First-principles data

1. Ba2Sr4As3F2 [I4/mmm]: r2SCAN+rVV10 Ba 5p orbital occupancy per atom 6.0, normalized first moment of the occupied Ba 5p projected density of states about E$_F$ -15.05 eV, As 4s orbital occupancy per atom 1.8, normalized first moment of the occupied As 4s projected density of states about E$_F$ -10.83 eV, As 4p orbital occupancy per atom 4.9, normalized first moment of the occupied As 4p projected density of states about E$_F$ -2.84 eV
2. Er(IO$_3$)$_3$ [P2$_1$/c]: r2SCAN Er 5d orbital occupancy per atom 1.2, centroid of the occupied Er 5d PDOS (E$_{VBM}$ = 0) -3.20 eV, I 5p orbital occupancy per atom 2.2, centroid of the occupied I 5p PDOS (E$_{VBM}$ = 0) -4.90 eV, O 2p orbital occupancy per atom 4.9, centroid of the occupied O 2p PDOS (E$_{VBM}$ = 0) -2.13 eV
3. Li-Au-In-Al compound Li$_4$Au$_2$InAl [P$\bar{4}$m2]: r2SCAN Au 5d orbital occupancy per atom 9.7, normalized first moment of the occupied Au 5d projected density of states about E$_F$ -5.01 eV, In 5s orbital occupancy per atom 1.4, normalized first moment of the occupied In 5s projected density of states about E$_F$ -5.69 eV, In 5p orbital occupancy per atom 2.8, normalized first moment of the occupied In 5p projected density of states about E$_F$ -2.33 eV
4. CsSbTeO$_6$ [Imma]: r2SCAN Te 5s orbital occupancy per atom 0.7, centroid of the occupied Te 5s PDOS (E$_{VBM}$ = 0) -9.97 eV, Te 5p orbital occupancy per atom 1.3, centroid of the occupied Te 5p PDOS (E$_{VBM}$ = 0) -5.74 eV, O 2p orbital occupancy per atom 5.1, centroid of the occupied O 2p PDOS (E$_{VBM}$ = 0) -2.30 eV
5. SrIrInSn [R3m]: r2SCAN Sn 5s orbital occupancy per atom 1.4, normalized first moment of the occupied Sn 5s projected density of states about E$_F$ -7.73 eV, Sn 5p orbital occupancy per atom 2.9, normalized first moment of the occupied Sn 5p projected density of states about E$_F$ -3.09 eV
6. Pd-Au-Zn compound Pd$_2$Au$_2$Zn$_3$ [C2/m]: r2SCAN Pd 4d orbital occupancy per atom 9.6, normalized first moment of the occupied Pd 4d projected density of states about E$_F$ -3.16 eV, Au 5d orbital occupancy per atom 9.8, normalized first moment of the occupied Au 5d projected density of states about E$_F$ -4.87 eV, Zn 3d orbital occupancy per atom 10, normalized first moment of the occupied Zn 3d projected density of states about E$_F$ -7.60 eV
7. C$_6$H$_{16}$CdN$_2$O$_{11}$ [C2/c]: r2SCAN+rVV10 N 2p orbital occupancy per atom 3.6, centroid of the occupied N 2p PDOS (E$_{VBM}$ = 0) -4.89 eV, H 1s orbital occupancy per atom 0.4, centroid of the occupied H 1s PDOS (E$_{VBM}$ = 0) -6.26 eV, Cd 4d orbital occupancy per atom 10, centroid of the occupied Cd 4d PDOS (E$_{VBM}$ = 0) -5.73 eV
8. ScTeCl [Pmmn]: r2SCAN+rVV10 Sc 3d orbital occupancy per atom 1.6, Te 5s orbital occupancy per atom 1.8, centroid of the occupied Te 5s PDOS (E$_{VBM}$ = 0) -11.07 eV, Te 5p orbital occupancy per atom 4.6, centroid of the occupied Te 5p PDOS (E$_{VBM}$ = 0) -2.54 eV, Cl 3p orbital occupancy per atom 5.5